DFT results

compound, symmetry, system, functional, remark, result
triclinic AsCu2P3, P-1, -, DFT-r2SCAN, the crystal is unstable, negative of the reaction energy for O2 uptake 5.83 eV per molecule
rhombohedral Co5Mn2Sb, R-3m, -, DFT-r2SCAN, -, crystallographic density Dx 8.72 g cm⁻³; atomization energy per atom 4.18 eV/atom; Fermi-level density of states 0.457 per eV per atom
tetragonal H4O4Pb, I41, -, r²SCAN+rVV10, -, V/N 9.2 Å³ per atom
Na2CuFeO4, P21/m, -, DFT-r2SCAN, -, enthalpy of formation -1.43 eV/atom
Cs3Cr3Bi7Sb2, P1, -, DFT-r2SCAN, -, crystallographic density Dx 6.54 g cm⁻³; decomposition energy (negative if stable) 77 meV/atom; atomization energy per atom 2.42 eV/atom; Fermi-level density of states 0.52 per eV per atom
GaO, P63/mmc, -, r²SCAN+rVV10, -, magnetic moment 0.00 μB per atom
orthorhombic H6RhRu, Imm2, NSP calculation, DFT-r2SCAN, -, crystallographic density Dx 6.54 g cm⁻³; Fermi-level density of states 0.425 per eV per atom
rhombohedral CrPSe3, R-3, -, r²SCAN+rVV10, -, crystallographic density Dx 4.87 g cm⁻³; decomposition energy (negative if stable) 70 meV/atom; atomization energy per atom 3.48 eV/atom; Fermi-level density of states 0.30 per eV per atom
K4Ca2As2Te, I4/mmm, -, r²SCAN+rVV10, -, V/N 36.3 Å³ per atom
Zr3B4, Immm, -, DFT-r2SCAN, -, enthalpy of formation -0.87 eV/atom
LiScBr4, P2/c, -, DD-r²SCANH with spin-orbit coupling, -, calculated band gap 5.03 eV
tetragonal Mg5Sb2Si, I-4m2, -, diffusion Monte Carlo on cohesion (with LDA's fixed nodes), -, DMC cohesive energy 2.58 eV/atom